crystal & space group & case & method & remark & result \\
\hline
ScVO$_{3}$ & Ibca, #73 & temperature: 300 & r²SCAN+U & without scattering by spins & lattice thermal conductivity along the most conductive direction at room temperature (BTE, r2SCAN+U) 16.74 W/m-K; average κ$_{L}$ at room temperature without isotope scattering (r2SCAN+U, phonon BTE) 16.17 W/m-K; lattice thermal conductivity along the a axis at room temperature from the Boltzmann transport equation with r2SCAN+U 16.74 W/m-K; lattice contribution to the thermal conductivity along b at room temperature (Peierls–Boltzmann equation, r2SCAN with a Hubbard U correction) 16.73 W/m-K; phonon thermal conductivity in the c direction at room temperature from the BTE with r2SCAN+U force constants 15.03 W/m-K \\
Sr$_{3}$CaIr$_{2}$O$_{9}$ & P$\bar{3}$m1, #164 & (10$\bar{1}$1)-oriented surface & DFT (r2SCAN) & perhaps lowered by a distortion & surface energy γ 1.2 J m-2 \\
K$_{2}$Sn(BO$_{3}$)$_{2}$ & R$\bar{3}$m, #166 & (0001)-oriented surface & DFT (r2SCAN) & - & IP 3.8 eV \\
MgZn4O5 & Cmc21 & - & an optimally tuned hybrid (PBE-based) & - & tuned fraction of short-range exact exchange 31.7 %; Wannier spread Ω of the orbital used for tuning 0.89 Å² \\